Simulation summary

Q: What does RPBE//rev-vdW-DF2 give for SiH3CH3* → CH3* + SiH3* on tetragonal MoSi2(112) (Si-terminated) with 9.7 CO/nm² preadsorbed (in-plane cell area 1.24 nm²) (remark: the layer has a lower arrangement that the search missed; the barrier may be too high, as the path starts above the reactants' lowest state; the surface itself rearranges; counts from the reactant's rearranged layer; the top may be too high, as its layer is in a higher form than the reactant's; may include a further rebuilding of the surface; only an estimate, as no saddle converged)?
A: The saddle-point energy with respect to the gaseous reactant is 3.20 eV.

Task: estimate the RPBE//rev-vdW-DF2 result for the reaction SiH3CH3* → CH3* + SiH3* on Si-terminated NiSi2(111) precovered with 1.7 PF3 per nm² (1.15 nm² cell).
Answer: saddle-point energy with respect to the gaseous reactant 2.02 eV